First-principles data

When TiPt2O6 (space group Pnnm, #58) is calculated with r2SCAN+U, quasi-harmonic to first order, the mean linear thermal expansion at 300 K by r2SCAN+U is 5.6 10⁻⁶/K, the mean linear thermal expansion from 300 to 1000 K by r2SCAN+U is 7.0 10⁻⁶/K, the mean Grüneisen parameter at 300 K by r2SCAN+U is 1.37 and the thermal pressure coefficient at 300 K by r2SCAN+U is 3.78 MPa/K.